First-principles data

At the r2SCAN+rVV10 level, Cs2RbMg2Cl7 (I4/mmm) shows a magnetic moment of 0.00 μB per atom.
At the r²SCAN level, Sn₃Co₂Mn (Cmmm) shows a shear modulus of 59 GPa and a Young's modulus of 147 GPa.
According to r2SCAN+U, Ti₁₁NiO₂₄ (P2) has a calculated band gap of 1.28 eV.
At the BEEF-vdW level, ordered W₀.₅Mo₀.₅O₃ (Pmn2₁) shows a density of 5.46 g/cm³ and an energy above competing phases of 39 meV/atom.
At the r2SCAN+rVV10 level, SnF4 (I4/mmm) shows a density of 5.11 g/cm³, an energy above competing phases of -539 meV/atom and a cohesive energy of 4.08 eV/atom. In experiments on it, the density is 4.78 g/cm³ (292 K) and the cohesive energy is 3.69 eV per atom (heats of formation).
According to r2SCAN+rVV10, Hg₃Sb₄Te₄F₂₈ (P1̄) has a formation energy of -2.15 eV per atom.
According to r²SCAN, GaAsO₄ (P2/c) has a bulk modulus of 29 GPa.
According to r²SCAN, a (110) slab of VZnO₃ (P1̄) has an ionization energy of 5.23 eV.
According to r²SCAN, NbHf₂LaN₄ (P2₁/m) has a shear modulus of 136 GPa and a Young's modulus of 339 GPa.
At the r²SCAN level, a (112̄0) slab of GaTlO₃ (P6₃/mmc) (against: water) shows a semilocal ionisation energy of 6.21 eV and a semilocal electron affinity of 5.36 eV.
At the DD-r2SCANH with spin-orbit coupling level, CuAu2NbSe4 (P-42m) shows a calculated band gap of 1.61 eV.
According to r²SCAN, Nb₁₀Ta₆Ti₂LiC₁₅S₆ (P31m) has a formation energy of -0.89 eV per atom.
At the r²SCAN level, AcLaNa₂O₂N₂H₂ (P3̄m1) shows a density of 5.34 g/cm³ and a cohesive energy of 4.50 eV/atom.
According to a learned potential, on slabs that it relaxed and DFT didn't, K₂Si₂O₅ (I4/mcm) has a mean surface energy of the equilibrium shape, from slabs that a learned potential relaxed and DFT didn't of 0.32 J/m², a share of the equilibrium shape on its main form of face, from slabs that a learned potential relaxed and DFT didn't of 84 %, a flatness of the equilibrium shape, from slabs that a learned potential relaxed and DFT didn't of 1, an elongation of the equilibrium shape, from slabs that a learned potential relaxed and DFT didn't of 4.03 and a sphericity of the equilibrium shape, from slabs that a learned potential relaxed and DFT didn't of 0.71.
According to HSE06, Rb2Si4O9 (P63/m) has a calculated band gap of 6.74 eV.
At the r²SCAN level, 1T-NiTe2 (P-3m1) shows a density of 7.43 g/cm³, an energy above competing phases of -20 meV/atom, a cohesive energy of 3.29 eV/atom and a states at Fermi level of 0.51 per eV per atom. In the lab, NiTe2 (P-3m1) shows a density of 7.575 g/cm³ (melonite, X-ray density).